At the TM level, CuPt2Zn (I-4m2) shows a V/N of 14 Å^3/atom.
At the PET-MAD-S 1.6 (machine-learned potential) level, Ca2Au2AsP (No. 156) (remark: doubtful) shows a V/N of 22 Å^3/atom.